r2SCAN ΔSCF on r2SCAN+rVV10 geometries gives an F atom (in F5Ta; bonded to Ta, and to Si of the surface) of reacted TaF5 (turned into ClF5Ta (with Cl from the slab, on Si)) on 2×1-reconstructed Si(100) slab with both atoms of every dimer singly Cl-terminated (coverage 0.85 per nm²) (remark: not checked against measurements; other products may be lower) a core-level F 1s binding-energy shift (relative to F bonded to Ta in gaseous TaF5, a mean over 5 such atoms) of -0.91 eV, an initial-state part of the F 1s shift (relative to F bonded to Ta in gaseous TaF5, a mean over 5 such atoms) of 1.01 eV and a final-state (screening) part of the F 1s shift (relative to F bonded to Ta in gaseous TaF5, a mean over 5 such atoms) of -1.92 eV.
r2SCAN meta-GGA predicts that Zn2SnO4 (P4122) with 12.5% of the Zn sites occupied by W (3.1×10²¹ cm⁻³) (periodic array of neutral dopants, site beside 6 O, at the undoped r2SCAN lattice, site symmetry 2, no spin-orbit coupling) (remark: not checked against measurements) has a band velocity relative to the undoped band's (corrected for the array's band folding, at the Fermi surface) of 0.92, a spectral weight kept by the unfolded band (at the Fermi surface) of 95 %, a share of the band on W (at the Fermi surface) of 2.5 % and a share of the band on the replaced atom before doping (at the Fermi surface) of 1.9 %.
r2SCAN on HSE06 geometries predicts that the F_O–C_O center in α-Al2O3 (charge +1, spin 1, about C1 symmetry, nucleus: Al with 4 O at 1.80 to 1.91 Å, 1 F at 1.97 Å and 1 C at 2.09 Å, 2.09 Å from the atom with the most spin) (remark: the ground state is unsure) has a quadrupole coupling eQVzz/h of ²⁷Al of 9.68 MHz and a net spin on the atom (in its Voronoi cell) of 0.071 electrons.
PBEsol on r2SCAN+rVV10 geometries gives an unsupported 6-cation-layer slab model of the (100) surface of cubic fluorite CeO2 (Fm-3m) (with 1 HCl taken up on each face per 29 Å² cell) (remark: not checked against measurements) a surface energy (mean of both faces, relative to the crystal and free HCl at 0 K) of 0.55 J/m², an energy relative to the bulk cubic (fluorite, Fm-3m) phase and free HCl at 0 K of 169.5 meV per cation and an energy change from the bare film (per HCl taken up, negative if favorable) of -1.995 eV.
DFT (PBEsol) predicts that the band of the twist of CH2 bonded to C and Si (mixed with the rock of CH3 bonded to C; the higher in wavenumber of 2 such; one mode per cell) at the reacting site after the step O-H* + Si(nPr)Cl3 → O-Si(nPr)Cl2* + HCl on hydroxylated m-HfO2(-111) surface (OH coverage: 2.3 nm⁻² terminal, 2.3 nm⁻² bridging) (1.3 nm² cell) (remark: such values missed their lab check in r2SCAN+rVV10; the product may have lower forms) has a harmonic wavenumber of 1184 cm-1.
DFT (PBEsol) predicts that the band of the wag of NH2 bonded to Hf and Si (the 3rd highest in wavenumber of 4 such; one mode per cell) at the reacting site after the step N-H* + HfI4 → N-HfI3* + HI on β-Si3N4(0001) with 6.0 NH2 and 6.0 NH per nm² (1.5 nm² cell) (remark: such values missed their lab check in r2SCAN+rVV10; the product may have lower forms) has a harmonic wavenumber of 885 cm-1.
r2SCAN meta-GGA predicts that brittle cleavage parallel to the (10-11) crystallographic plane of Mg (P63/mmc, No. 194) (cut between atomic planes 2.02 Å apart) has a density of broken bonds of 37.8 per nm² and a longitudinal elastic stiffness along the plane's normal of 70 GPa.
r2SCAN+rVV10 gives the ligand transfer F* + CH3OH → OCH3* + HF, which hands OCH3 to a top Ga atom (originally bonded to 3 F and 2 O) on fluorinated β-Ga2O3 (010) surface with an F coverage of 11.6 nm⁻² (1.37 nm² cell) (remark: the surface is metastable, as it has a lower form) a Bader charge of the reacting F atom at the transition state of -0.72 e, a Bader charge of the reacting H atom at the transition state of 0.75 e and a Bader charge of the reacting O atom at the transition state of -1.19 e.